Simulation summary

- Ag₂TeCl₆ in R3̄, R3̄ configuration, 33% heteroatomic pairs: DFT (LDA) (remark: doubtful: it includes the strain energy of another functional's geometry) relative energy taking the R3̄ atomic ordering with 67% unlike-species pairs as zero 25.71 meV/atom
- BaGa₂GeO₆ in R3, R3 configuration, 67% heteroatomic pairs: DFT (r2SCAN) relative energy taking the R3̄ atomic ordering with 67% unlike-species pairs as zero 3.801 meV/atom
- BaAl₂TiO₆ in R3, R3 configuration, 67% heteroatomic pairs: hybrid DFT (HSE06) relative energy taking the R3̄ atomic ordering with 67% unlike-species pairs as zero 0.648 meV/atom